DFT results

## α-cristobalite SiO2(101) with 4.9 single silanols per nm², C atom (bonded to 3 H and C; one of 4 alike) of intact adsorbed Zr(OEt)4, coverage 0.61 per nm²
PBEsol ΔSCF on r²SCAN+rVV10 geometries results
remark: its lab check passed, but had no case like this
C 1s binding energy (referenced to the vacuum level of the adsorbate-free surface, calibrated to one measured line): 290.16 eV